{"compound": "TaW2Pd", "space_group": "P42/mmc, No. 131", "method": "r²SCAN", "B_0 [GPa]": 264}
{"compound": "CaSn3", "space_group": "Pm-3m, No. 221", "method": "GGA-PBEsol", "B_0 [GPa]": 51}
{"compound": "FeAuB", "space_group": "Cmcm", "method": "r²SCAN", "B_0 [GPa]": 181}
{"compound": "ReSbO5", "space_group": "P212121", "method": "r²SCAN", "B_0 [GPa]": 10}
{"compound": "Ti3InB", "space_group": "Pm-3m, No. 221", "method": "r²SCAN", "B_0 [GPa]": 131}
{"compound": "Co4Ni16OsPt19", "space_group": "I4", "method": "r²SCAN", "B_0 [GPa]": 231}
{"compound": "Ta5Zn", "space_group": "P4/mmm, No. 123", "method": "r²SCAN", "B_0 [GPa]": 191}
{"compound": "LiZn8GaSe2S8", "space_group": "P2/m, No. 10", "method": "r²SCAN+rVV10", "B_0 [GPa]": 55}
{"compound": "Ni4In2RhRuO12", "space_group": "R3", "method": "r²SCAN", "B_0 [GPa]": 190}
{"compound": "ThCr2Si2-type SrCo2Si2", "space_group": "I4/mmm, No. 139", "method": "GGA-PBEsol", "B_0 [GPa]": 89}
{"compound": "CoAl3O6", "space_group": "R3, No. 146", "method": "r²SCAN+U", "B_0 [GPa]": 259}
{"compound": "NaOH·H2O", "space_group": "Pbca", "method": "r²SCAN", "B_0 [GPa]": 21}
{"compound": "Hf2Os4InSb", "space_group": "P4/mmm", "method": "r²SCAN", "B_0 [GPa]": 239}
{"compound": "La5B4N9", "space_group": "Pbcm, No. 57", "method": "r²SCAN", "B_0 [GPa]": 133}
{"compound": "Zr3Ga", "space_group": "Pm-3n", "method": "r²SCAN", "B_0 [GPa]": 105}
{"compound": "GdSnTaO6", "space_group": "P21/c, No. 14", "method": "r²SCAN", "B_0 [GPa]": 154}
{"compound": "Zn16In2O19", "space_group": "Immm, No. 71", "method": "r²SCAN", "B_0 [GPa]": 151}
{"compound": "Cr2Be3Si", "space_group": "P4332", "system": "no spin", "method": "r²SCAN", "B_0 [GPa]": 202}
{"compound": "Ac2CoHfO6", "space_group": "P21/c, No. 14", "method": "r²SCAN+U", "B_0 [GPa]": 150}
{"compound": "Lu2Y3Ge5", "space_group": "Cmcm, No. 63", "method": "r²SCAN", "B_0 [GPa]": 87}
{"compound": "Pt6InSb", "space_group": "Fm-3m, No. 225", "method": "r²SCAN", "B_0 [GPa]": 217}
{"compound": "Y2RuIr", "space_group": "Pmma", "method": "r²SCAN", "B_0 [GPa]": 96}
{"compound": "fluorapatite (Ca5(PO4)3F)", "method": "r²SCAN", "B_0 [GPa]": 95, "experiment": "bulk modulus 94 GPa (fluorapatite, mineral, ultrasonic)"}
{"compound": "Ni3GeN", "space_group": "Cmcm, No. 63", "method": "GGA-PBEsol", "B_0 [GPa]": 192}